rhombohedral BaTiF₆(11-20) covered by hexagonal MgB₂(10-11)
functional: r2SCAN+rVV10
shortest distance across: 1.57 Å
interface dipole: -0.99 eV

monoclinic SrGa₄O₇(100) covered by hexagonal SrAg₅(10-10)
functional: r2SCAN+rVV10
shortest distance across: 2.35 Å
interface dipole: -2.11 eV

I4/mmm VNi3(101) on Fm-3m MgO(100)
functional: r2SCAN+rVV10
shortest distance across: 1.99 Å
interface dipole: 1.81 eV

monoclinic Zn₂V₂O₇(111) covered by cubic LuPd(100)
functional: r2SCAN+rVV10
shortest distance across: 2.06 Å
interface dipole: -1.58 eV

tetragonal HfO₂(001) covered by monoclinic Ta₆S(10-1)
functional: r2SCAN+rVV10
shortest distance across: 2.07 Å
interface dipole: -0.41 eV

cubic CsCl(110) covered by cubic NiAl(110)
functional: r2SCAN+rVV10
shortest distance across: 2.91 Å
interface dipole: 1.96 eV

R-3m As(0001) on F-43m GaAs(110)
functional: r2SCAN+rVV10
shortest distance across: 3.23 Å
interface dipole: 0.10 eV

rhombohedral Bi₂Se₃(0001) covered by tetragonal Nb₄N₅(100)
functional: r2SCAN+rVV10
shortest distance across: 2.63 Å
interface dipole: -2.09 eV

Pbcn V2C(110) on R-3c Al2O3(01-12)
functional: r2SCAN+rVV10
shortest distance across: 1.87 Å
interface dipole: -0.31 eV

orthorhombic Si₂N₂O(010) covered by rutile IrO₂(100)
functional: r2SCAN+rVV10
shortest distance across: 1.66 Å
interface dipole: -0.10 eV

monoclinic CuNbO₃(110) covered by rhombohedral Bi(01-12)
functional: r2SCAN+rVV10
shortest distance across: 2.81 Å
interface dipole: -0.64 eV

hexagonal MoSe₂(0001) covered by D03 LaMg₃(111)
functional: r2SCAN+rVV10
shortest distance across: 2.94 Å
interface dipole: -2.06 eV

GaSe(0001) [P6₃/mmc] covered by cubic LuS(100)
functional: r2SCAN+rVV10
shortest distance across: 2.87 Å
interface dipole: -1.74 eV

monoclinic BaBiO₃(10-1) covered by tetragonal NbP(101)
functional: r2SCAN+rVV10
shortest distance across: 1.61 Å
interface dipole: 0.14 eV

cubic Ge(110) covered by η′-Cu₆Sn₅(100)
functional: r2SCAN+rVV10
shortest distance across: 2.38 Å
interface dipole: 0.02 eV

tetragonal HfO₂(001) covered by orthorhombic NiSi(001)
functional: r2SCAN+rVV10
shortest distance across: 1.70 Å
interface dipole: -0.30 eV

Fm-3m Cu(110) on I41/a NbO2(100)
functional: r2SCAN+rVV10
shortest distance across: 1.91 Å
interface dipole: 0.58 eV

monoclinic Y₂SiO₅(10-1) covered by B20 PdGa(111)
functional: r2SCAN+rVV10
shortest distance across: 1.93 Å
interface dipole: 1.02 eV

orthorhombic GeSe(100) covered by tetragonal TiH₂(112)
functional: r2SCAN+rVV10
shortest distance across: 2.13 Å
interface dipole: -0.48 eV

hexagonal GaN(11-20) covered by rhombohedral B₁₃C₂(01-12)
functional: r2SCAN+rVV10
shortest distance across: 1.52 Å
interface dipole: 0.39 eV

Im-3m Cr(100) on I-42d CuInTe2(001)
functional: r2SCAN+rVV10
shortest distance across: 2.55 Å
interface dipole: -1.24 eV

monoclinic BaBiO₃(10-1) covered by fcc Al(110)
functional: r2SCAN+rVV10
shortest distance across: 1.73 Å
interface dipole: -0.06 eV

orthorhombic AlGaN₂(100) [wurtzite (11-20)] covered by tetragonal YSi₂(103)
functional: r2SCAN+rVV10
shortest distance across: 1.78 Å
interface dipole: 0.21 eV

cubic CaS(100) covered by tetragonal ZrSiS(001)
functional: r2SCAN+rVV10
shortest distance across: 3.08 Å
interface dipole: 0.18 eV

Fm-3m Au(110) on Cmc21 BaMgF4(010)
functional: r2SCAN+rVV10
shortest distance across: 2.52 Å
interface dipole: 0.75 eV

tetragonal HgCdTe₂(001) [zincblende (100)] covered by cubic ZrIr₃(100)
functional: r2SCAN+rVV10
shortest distance across: 2.60 Å
interface dipole: 0.80 eV

Pnma Cr3C2(001) on Pbcn CaNb2O6(100)
functional: r2SCAN+rVV10
shortest distance across: 1.78 Å
interface dipole: 4.46 eV

monoclinic Te₂O₅(100) covered by cubic ZrRu(111)
functional: r2SCAN+rVV10
shortest distance across: 2.00 Å
interface dipole: -2.81 eV

I-42m Zr3GeO8(101) on Imm2 SrSi6N8(110)
functional: r2SCAN+rVV10
shortest distance across: 1.67 Å

cubic KCl(100) covered by cubic RuAl(100)
functional: r2SCAN+rVV10
shortest distance across: 2.55 Å
interface dipole: 2.13 eV

cubic BAs(100) covered by rutile RuO₂(110)
functional: r2SCAN+rVV10
shortest distance across: 1.35 Å
interface dipole: 0.39 eV

hexagonal Si₃N₄(10-10) covered by cubic LuPd(110)
functional: r2SCAN+rVV10
shortest distance across: 2.17 Å
interface dipole: -2.26 eV